O6 Ta2 Zn1 (Imm2)
functional: HSE06
heat of formation: -2.60 eV atom⁻¹

As2 Ni1 (C2/c)
functional: PBEsol
heat of formation: -0.16 eV atom⁻¹

C4 Hf3 Zr1 (P4/mmm)
functional: PBEsol
heat of formation: -0.99 eV atom⁻¹

Au1 P3 Si2 Sr1 (P2<sub>1</sub>/m)
functional: r2SCAN
heat of formation: -0.51 eV atom⁻¹

Al1 Ca3 F1 O4 (I4/mcm)
functional: optB88-vdW
remark: doubtful: it includes the strain energy of another functional's geometry
heat of formation: -3.48 eV atom⁻¹

In1 Mg4 Nb1 O8 (F-43m)
functional: PBEsol
heat of formation: -2.57 eV atom⁻¹

Al1 Cu2 S4 Sc1 (I-42m)
functional: HSE06
heat of formation: -1.17 eV atom⁻¹

Ag1 F6 Te1 (Fm-3m)
functional: LDA
heat of formation: -1.79 eV atom⁻¹

Cs2AgTlCl4F2 (I4/mmm)
functional: AM05
remark: doubtful: it includes the strain energy of another functional's geometry
heat of formation: -1.44 eV atom⁻¹

KTlSSe (I212121)
functional: r2SCAN
heat of formation: -0.77 eV atom⁻¹

LiK2BiCl6 (R3)
functional: PBEsol
heat of formation: -1.61 eV atom⁻¹

In2 Mg1 Pt3 (P-3m1)
functional: r2SCAN
heat of formation: -0.64 eV atom⁻¹